Compound; Case; Method; Result
monoclinic (P21/c) Hf0.5Zr0.5O2 with Ce on 6.25% of the cation sites; clamped to the polar phase's (111) plane at +1% biaxial strain, in its own lowest orientation, one quasi-random Hf15Zr15Ce2O64 cell; r2SCAN+rVV10; "average volume per cation 33.60 Å^3; average biaxial film stress σf (compressive negative) -4.8 GPa"
polar orthorhombic (Pca21) ZrO2 with Mg on 3.12% of the cation sites and compensating vacancies on 1.56% of the O sites; (001) growth plane, +3% biaxial strain, disorder represented by a single quasi-random Zr31MgO63 supercell; r2SCAN+rVV10; "average volume per cation 35.39 Å^3; ⟨δ_polar⟩ of the anions from fluorite sites 0.225 Å; average biaxial film stress σf (compressive negative) 10.4 GPa"